## Hf2CuAgGe4 (P-4m2)
AM05 results
density of states within about 0.4 eV of the Fermi level: 0.367 states/eV per atom

## Ta4Mo3Ir (Pmmm), Ta-site Hf (HfTa) (next to 4 Ir and 4 Mo), with 25% hafnium
rVV10 results
remark: doubtful: the average over energy may be far from the value at the Fermi level itself, and can even change the other way
density of states within about 0.4 eV of the Fermi level: 0.625 states/eV per atom

## Ba2AuSn3 (Fmmm), Pt substituting for Au, 1 in 4
DFT-LDA results
density of states within about 0.4 eV of the Fermi level: 0.453 states/eV per atom

## Sc2ZrAl6 (P6/mmm)
BLYP results
density of states within about 0.4 eV of the Fermi level: 0.385 states/eV per atom

## LaRh2GaGe (I4mm), Ga-site Si (SiGa), sublattice concentration 1/5
r2SCAN+SOC results
density of states within about 0.4 eV of the Fermi level: 0.469 states/eV per atom

## CrTi3TaC5 (R3m)
GGA-PBEsol results
density of states within about 0.4 eV of the Fermi level: 0.404 states/eV per atom
spin polarisation near the Fermi level: 28.93 %
largest spin moment on one atom: 1.203 μB

## Sr2PtAl (R3m)
GGA-PBEsol results
density of states within about 0.4 eV of the Fermi level: 0.825 states/eV per atom

## TaNbC2 (P4/nmm), Nb-site Ti (TiNb), sublattice concentration 1/8
r2SCAN meta-GGA results
density of states within about 0.4 eV of the Fermi level: 0.324 states/eV per atom

## La2Ir2Cu (C2/m), Hf substituting for La, 1 in 12
r2SCAN+SOC results
density of states within about 0.4 eV of the Fermi level: 0.603 states/eV per atom

## Ti2NbAl3 (Cmmm), neutral Ti-on-Nb antisite (TiNb), simulation box of 36 atoms
HSE06 hybrid DFT results
density of states within about 0.4 eV of the Fermi level: 0.483 states/eV per atom

## La3Pt9ZnB2 (P-3m1), B-site P (PB), sublattice concentration 1/4
r2SCAN meta-GGA results
density of states within about 0.4 eV of the Fermi level: 0.277 states/eV per atom

## Ag5In3 (P3m1)
r2SCAN+rVV10 results
density of states within about 0.4 eV of the Fermi level: 0.313 states/eV per atom

## Hf6C3N2O (P-1), neutral C vacancy (site 2 of 2), 36-atom cell
HSE06 hybrid DFT results
density of states within about 0.4 eV of the Fermi level: 0.235 states/eV per atom

## HfZrBi (I4mm), neutral Zr-on-Bi antisite (ZrBi), simulation box of 27 atoms
OFR2 results
density of states within about 0.4 eV of the Fermi level: 0.832 states/eV per atom

## Sc8B15C (P-6m2)
GGA-PBEsol results
density of states within about 0.4 eV of the Fermi level: 0.290 states/eV per atom

## Ta4Nb2C3 (P3m1)
GGA-PBEsol results
density of states within about 0.4 eV of the Fermi level: 0.342 states/eV per atom

## L11 PtCu (R-3m), Pb substituting for Pt, 1 in 16
MS0 results
density of states within about 0.4 eV of the Fermi level: 0.523 states/eV per atom

## Ti5Mo5Ge3Si3 (Cm), Ti-site Mn (MnTi) (next to 2 Ge, 2 Mo, 3 Si and 4 Ti), sublattice concentration 1/10
GGA-PBEsol results
density of states within about 0.4 eV of the Fermi level: 0.606 states/eV per atom
spin polarisation near the Fermi level: 3.34 %
net spin moment of the cell: 2.736 μB
largest spin moment on one atom: 2.633 μB

## Bi4Se2S (C2/m)
r2SCAN+rVV10 results
density of states within about 0.4 eV of the Fermi level: 0.137 states/eV per atom

## Ir8NbSn15 (F-43m)
revTPSS results
density of states within about 0.4 eV of the Fermi level: 0.399 states/eV per atom

## CsCl-type CaPd, neutral Ca vacancy (VCa), simulation box of 32 atoms
SG4 results
density of states within about 0.4 eV of the Fermi level: 0.413 states/eV per atom

## Mg4RhPd2Ag (R-3m), neutral Ag-on-Pd antisite, 32-atom cell
DFT-LDA results
density of states within about 0.4 eV of the Fermi level: 0.400 states/eV per atom

## Pt3Al (I4/mcm), Al-site Cu (CuAl), sublattice concentration 1/8
OFR2 results
density of states within about 0.4 eV of the Fermi level: 0.644 states/eV per atom

## In4SbAs3Sn4S4 (R3m)
GGA-PBEsol results
density of states within about 0.4 eV of the Fermi level: 0.134 states/eV per atom
energy of mixing from InSbSnS and InAsSnS in the R3m structure: 1.655 meV/atom